DFT results

Task: estimate the r2SCAN result for the yttrium zirconium boride YZrB4 (P6/mmm, no. 191).
Answer: resistivity times mean free path, ρλ (along c) 15.98 10⁻¹⁶ Ω m²

Task: estimate the PBEsol result for Sn7STe6 (R-3m).
Answer: bulk modulus 48 GPa

Q: What does PET-MAD-S 1.6 (machine-learned potential) give for the potassium mercury fluoride K2HgF5 (P4/mmm, no. 123)?
A: The lowest optical phonon at the zone centre (negative if imaginary) is -71.91 cm⁻¹.

Task: estimate the PET-MAD-S 1.6 (machine-learned potential) result for Ba2Zn2SiSn (P-6m2, no. 187).
Answer: shear modulus (Hill average) 27.96 GPa, Young's modulus (Hill average) 69.33 GPa, elastic constant C11 90.30 GPa, elastic constant C12 23.12 GPa, elastic constant C13 28.30 GPa and elastic constant C33 63.43 GPa

Task: estimate the PET-OMat-S (machine-learned potential) result for Mn2SnTe4 (Cmmm) (remark: not the ground state).
Answer: formation energy -0.14 eV/atom

Q: What does HSE06 give for the yttrium lutetium aluminum sulfide Y2LuAlS6 (R3, no. 146)?
A: The formation energy is -1.95 eV/atom.

Task: estimate the HSE06 result for the gallium germanide Ga3Ge (Fm-3m, no. 225).
Answer: volume 18.7 Å³/atom

Task: estimate the PBEsol result for Te (P3121, no. 152) (remark: doubtful: it relaxed to a cell whose proportions differ from the given one's by over 8%).
Answer: lowest optical phonon at the zone centre (negative if imaginary) 81.52 cm⁻¹

Q: What does PBEsol give for the magnesium mercury sulfide MgHgS2 (P-4m2, no. 115)?
A: The mean electron effective mass is 0.15 m_e.

Task: estimate the PET-OMAD-S (machine-learned potential) result for A15 Cr3Pt (Pm-3n) (remark: without LO-TO splitting).
Answer: highest zone-center phonon frequency 266 cm-1

Task: estimate the PBEsol result for KAlSeS (C2, no. 5).
Answer: shear modulus (Hill average) 5.40 GPa, Young's modulus (Hill average) 14.40 GPa, highest zone-centre vibration of the computed cell 492.5 cm⁻¹, Poisson's ratio (Hill average) 0.333, longitudinal speed of sound in a polycrystal 3.041 km/s and transverse speed of sound in a polycrystal 1.522 km/s

Q: What does PET-OMat-S (machine-learned potential) give for intermetallic TaVMoRh (F-43m, no. 216)?
A: The bulk modulus is 215 GPa.

Task: estimate the PBEsol result for the mercury zinc sulfide Hg3ZnS4 (I-42m, no. 121).
Answer: volume 23.6 Å³/atom

Q: What does PBEsol give for Ca2AuP (R3m)?
A: The elastic constant C33 is 60.29 GPa, the elastic constant C44 is 20.23 GPa, the Poisson's ratio (Hill average) is 0.305, the longitudinal speed of sound in a polycrystal is 3.697 km/s, the transverse speed of sound in a polycrystal is 1.960 km/s and the elastic Debye temperature is 220.3 K.

Q: What does LDA give for InAl4As4Sb (I-4m2, no. 119)?
A: The volume is 24.5 Å³/atom.

Q: What does PBEsol+D3 give for Be2Mg2STe3 (P-4m2, no. 115)?
A: The mean electron effective mass is 0.31 m_e.

Q: What does r2SCAN give for the yttrium aluminum nitride Y2AlN3 (P-3m1, no. 164)?
A: The calculated smallest direct gap is 1.912 eV.

Task: estimate the HSE06+D3(BJ) result for ScAs3Te6 (R3m, no. 160).
Answer: calculated band gap 0.66 eV

Task: estimate the HSE06 result for the calcium bismuth selenide CaBiSe3 (C2/m, no. 12) (at the lattice parameters of BaBiSe3).
Answer: mean distance to the nearest neighbour 2.711 Å and mean distance from the Ca site to its 7 nearest neighbours 3.341 Å

Q: What does LDA (VWN) give for the scandium tantalum boride ScTaB4 (P6/mmm, no. 191) (at the lattice parameters of ScVB4)?
A: The density of states within about 0.2 eV of the Fermi level is 0.143 states/eV per atom.

Q: What does r2SCAN give for intermetallic Mn2InAl (P4/mmm, no. 123) (remark: doubtful)?
A: The lowest optical phonon at the zone centre (negative if imaginary) is 105.7 cm⁻¹.

Q: What does r2SCAN give for In4SbN3 (Pm-3m, no. 221)?
A: The volume is 17.3 Å³/atom.

Task: estimate the r²SCAN+D4 result for In3Ga2P4Sb (R3m, no. 160) ((0001) in-plane biaxial strain of +1.6%).
Answer: volume 25.5 Å³/atom

Task: estimate the AM05 result for Be2Zn4Se4STe (P1, no. 1).
Answer: calculated band gap 1.69 eV

Q: What does HSE03 give for MgScTiCSn (Pmmm, no. 47) (remark: without LO-TO splitting)?
A: The highest zone-center phonon frequency is 605 cm-1.

Q: What does PET-OMat-S+D3(BJ) (machine-learned potential) give for Al3PSb2 (P3m1)?
A: The formation energy is -0.16 eV/atom.

Task: estimate the HSE03 result for the cadmium tin selenide CdSn3Se4 (P4/mmm, no. 123) (shear strain of +3% between the [100] and [001] directions).
Answer: density of states within about 0.2 eV of the Fermi level 0.059 states/eV per atom, energy relative to the unstrained cell 1.350 meV/atom and shear stress 0.543 GPa

Q: What does PBEsol give for the potassium silver selenide KAg3Se2 (P-3m1, no. 164)?
A: The static dielectric constant is 9.2.

Task: estimate the r²SCAN+rVV10 result for the manganese nickel palladium selenide MnNiPdSe6 (P312, no. 149) (remark: not the ground state).
Answer: density of states within about 0.2 eV of the Fermi level 0.322 states/eV per atom, spin polarisation near the Fermi level 22.53 % and largest spin moment on one atom 3.288 μB

Q: What does r²SCAN+SOC give for the gold copper silicide Au4CuSi (P4/mmm, no. 123)?
A: The volume is 17.5 Å³/atom.

Q: What does SevenNet-0 (machine-learned potential) give for Sr2CuInO3S (P4/nmm, no. 129) ((001) in-plane biaxial strain of +1.6%)?
A: The volume is 17.0 Å³/atom.

Task: estimate the MS2 result for RbLi2SbBr6 (R-3, no. 148) ((0001) in-plane biaxial strain of +1.6%).
Answer: calculated smallest direct gap 3.141 eV